r2SCAN meta-GGA gives the V_Si–He complex in cobalt monosilicide (CoSi) (space group No. 198) (He next to 7 Co and 6 Si) a lowest of the three local vibrational mode energies of He (host atoms fixed) of 66 meV, a He vibrational energy ħω (middle of three modes, frozen host lattice) of 66 meV and a highest of the three localised-mode energies of helium (frozen host) of 76 meV.